{"compound": "HfSi2O6", "space_group": "C2/c", "method": "r²SCAN", "magnetic moment [Bohr magnetons per atom]": 0.00}
{"compound": "Zn2PN3", "space_group": "Cmc21", "method": "rev-vdW-DF2", "magnetic moment [Bohr magnetons per atom]": 0.00}
{"compound": "MnNi3Ge2", "space_group": "P21/m", "method": "r²SCAN", "magnetic moment [Bohr magnetons per atom]": 0.00}
{"compound": "Y4BiTe3", "space_group": "R-3m", "method": "r²SCAN+D4", "magnetic moment [Bohr magnetons per atom]": 0.00}
{"compound": "Ga2Al4O9", "space_group": "P-3c1", "method": "r²SCAN", "magnetic moment [Bohr magnetons per atom]": 0.00}
{"compound": "SrZnB2O5", "space_group": "C2", "method": "HSE06", "magnetic moment [Bohr magnetons per atom]": 0.00}
{"compound": "tetragonal LaVO4", "method": "r²SCAN", "magnetic moment [Bohr magnetons per atom]": 0.00}
{"compound": "AgIn2AsSe2", "space_group": "I-4m2", "method": "r²SCAN", "magnetic moment [Bohr magnetons per atom]": 0.00}
{"compound": "YMgTl", "space_group": "P-62m", "method": "r²SCAN", "magnetic moment [Bohr magnetons per atom]": 0.00}
{"compound": "CaPtGa", "space_group": "Pnma", "method": "r²SCAN", "magnetic moment [Bohr magnetons per atom]": 0.00}
{"compound": "LiCrGeO4", "space_group": "P4122", "method": "r²SCAN", "magnetic moment [Bohr magnetons per atom]": 0.00}
{"compound": "Mg2GaCr3S8", "space_group": "R-3m", "method": "r²SCAN", "magnetic moment [Bohr magnetons per atom]": 0.00}
{"compound": "YSc4S6", "space_group": "Cmcm", "method": "r²SCAN", "magnetic moment [Bohr magnetons per atom]": 0.00}
{"compound": "Pb2Pr4Cl3", "space_group": "P-3m1", "method": "rev-vdW-DF2", "remark": "4f moments left out", "magnetic moment [Bohr magnetons per atom]": 0.00}
{"compound": "beta-PrZnPO", "space_group": "R-3m", "method": "HSE06", "remark": "4f moments left out", "magnetic moment [Bohr magnetons per atom]": 0.00}
{"compound": "Y4IrAg", "space_group": "F-43m", "method": "r²SCAN", "magnetic moment [Bohr magnetons per atom]": 0.00}
{"compound": "HfZr2N4", "space_group": "Cmcm", "method": "r²SCAN+rVV10", "magnetic moment [Bohr magnetons per atom]": 0.00}
{"compound": "CsAsF4", "space_group": "P21", "method": "r²SCAN", "magnetic moment [Bohr magnetons per atom]": 0.00}
{"compound": "In3AsSe2S", "space_group": "Pmn21", "method": "r²SCAN+rVV10", "magnetic moment [Bohr magnetons per atom]": 0.00}
{"compound": "Mg30ZnMnO32", "space_group": "P4/mmm", "method": "r²SCAN+U", "remark": "the magnetic order is undecided", "magnetic moment [Bohr magnetons per atom]": 0.08}
{"compound": "La6N5", "space_group": "C2/m", "method": "r²SCAN+rVV10", "magnetic moment [Bohr magnetons per atom]": 0.10}
{"compound": "yavapaiite-type BaHf(PO4)2", "method": "HSE06", "magnetic moment [Bohr magnetons per atom]": 0.00}
{"compound": "NaNb2O4(AsO4)", "space_group": "P21/c", "method": "r²SCAN", "magnetic moment [Bohr magnetons per atom]": 0.00}
{"compound": "SrFe(PO4)F2", "space_group": "P21/c", "method": "r²SCAN+U", "magnetic moment [Bohr magnetons per atom]": 0.00}
{"compound": "Sc3SiSe2", "space_group": "P-3m1", "method": "r²SCAN+rVV10", "magnetic moment [Bohr magnetons per atom]": 0.00}
{"compound": "ScB3O6", "space_group": "C2", "method": "HSE06", "magnetic moment [Bohr magnetons per atom]": 0.00}
{"compound": "Ra4Ir2O9", "space_group": "P-3m1", "method": "r²SCAN", "remark": "the magnetic order is undecided", "magnetic moment [Bohr magnetons per atom]": 0.27}
{"compound": "ZnFe2Sb2O8(OH)2", "space_group": "P21/c", "method": "r²SCAN+U", "magnetic moment [Bohr magnetons per atom]": 0.00}
{"compound": "defect chalcopyrite ZnGa2S4", "method": "HSE06", "magnetic moment [Bohr magnetons per atom]": 0.00}
{"compound": "EuCuTeF", "space_group": "P4/nmm", "method": "r²SCAN", "remark": "the magnetic order is undecided", "magnetic moment [Bohr magnetons per atom]": 1.75}
{"compound": "BaMgSi", "space_group": "P4/nmm", "method": "r²SCAN", "magnetic moment [Bohr magnetons per atom]": 0.00}
{"compound": "Sc3NbPd12", "space_group": "P4/mmm", "method": "r²SCAN", "magnetic moment [Bohr magnetons per atom]": 0.00}